layered LiNbO2, (10-10) biaxial strain, ε = -1% | DFT-PBEsol | lowest optical phonon at the zone centre (negative if imaginary) 73.65 cm⁻¹ | mean electronic relative permittivity 8.581 | long-wavelength refractive index (mean over directions) 2.929
In5P2AsBi2 (R3m) | MACE-MPA-0 (machine-learned potential) | lowest optical phonon at the zone centre (negative if imaginary) 19.85 cm⁻¹
ordered LaSBr0.5I0.5 (#25) | HSE06+D3 | lowest optical phonon at the zone centre (negative if imaginary) 23.18 cm⁻¹
CaIrNiP2 (#119) | hybrid DFT (HSE06) | lowest optical phonon at the zone centre (negative if imaginary) 88.34 cm⁻¹
Ti2AlSi (P4/mmm) | DFT (r2SCAN) | lowest optical phonon at the zone centre (negative if imaginary) 263.1 cm⁻¹
MgRh5 (#155), at 12 GPa | hybrid DFT (HSE06) | lowest optical phonon at the zone centre (negative if imaginary) 85.47 cm⁻¹
LuGeNO2 (#74) | MACE-MPA-0+D3(BJ) (machine-learned potential) | lowest optical phonon at the zone centre (negative if imaginary) -115.0 cm⁻¹
Mo2Si (#140), under +1.8% shear between [100] and [001] | PET-OMAD-S (machine-learned potential) | lowest optical phonon at the zone centre (negative if imaginary) 162.8 cm⁻¹
La6IrO12 (R-3), +2.4% uniaxial strain along [0001], other dimensions held | DFT-PBEsol | lowest optical phonon at the zone centre (negative if imaginary) 81.88 cm⁻¹
Nb3MoS8 (R3m), -1.5% biaxial strain in the (0001) plane | rVV10 | lowest optical phonon at the zone centre (negative if imaginary) 75.82 cm⁻¹
AgSbO2 (#15), at the lattice parameters of NaSbO2 | DFT (r2SCAN) | lowest optical phonon at the zone centre (negative if imaginary) 47.28 cm⁻¹ | mean electronic relative permittivity 5.884 | long-wavelength refractive index (mean over directions) 2.426
ordered In0.25Ga0.75As (#156) | DFT-PBEsol | lowest optical phonon at the zone centre (negative if imaginary) 38.72 cm⁻¹ | mean lattice thermal conductivity at 300 K 15.77 W/(m K) | lattice thermal conductivity across the c axis at 300 K 17.25 W/(m K) | lattice thermal conductivity along the c axis at 300 K 12.81 W/(m K) | mean lattice thermal conductivity at 300 K with a single isotope of each element 15.91 W/(m K)